the TS of the protolysis ReCl₅(g) + (CH₃)₂NNH₂(g) → Re(CH₃N(CH₃)NH)Cl₄(g) + HCl(g) (triplet path) was studied in ωB97X-D3(BJ), where its magnitude of the imaginary frequency equals 982 cm-1, its total Hirshfeld charge on the first reactant's atoms equals -0.43 e and its net spin population on the first reactant's atoms equals 2.02. Within ωB97X-D3(BJ), the transition state of the gas-phase silylation Ni(dmap)2 + Si2H6 → Ni(SiH3)(dmap) + SiH3OCH(CH2N(CH3)2)(CH3) (triplet path; dmap: 1-dimethylamino-2-propoxide) is found to have a magnitude of the imaginary frequency of 238 cm-1, a Ni-Si distance (additional bond between the two reactants) of 2.79 Å, a Ni-Si Mayer bond order (additional bond between the two reactants) of 0.19, a total Hirshfeld charge on the first reactant's atoms of 0.22 e and a net spin population on the first reactant's atoms of 1.90. Within ωB97X-D3(BJ), the transition state of the gas-phase protolysis Al(CH3CH(CH3)O)(CH3)(NH2) + NH3 → Al(CH3CH(CH3)O)(NH2)2 + CH4 (singlet path) is found to have a magnitude of the imaginary frequency of 1489 cm-1, a Al-H distance (additional bond between the two reactants) of 1.80 Å, a Al-H Mayer bond order (additional bond between the two reactants) of 0.18 and a total Hirshfeld charge on the first reactant's atoms of -0.04 e. the transition state of the gas-phase reaction Ru(C2H5)Cp(CO)2 + Si(NH2)(OSiH3)3 → Ru(NHSi(OSiH3)3)Cp(CO)2 + C2H6 (singlet path, step 2 of 3; second reactant: a molecular model of an amino group on oxide; surface modeled: silicon oxynitride) was studied in ωB97X-D3(BJ), where its magnitude of the imaginary frequency equals 68 cm-1, its C-N distance (additional bond between the two reactants) equals 1.42 Å, its C-N Mayer bond order (additional bond between the two reactants) equals 0.77 and its total Hirshfeld charge on the first reactant's atoms equals 0.06 e.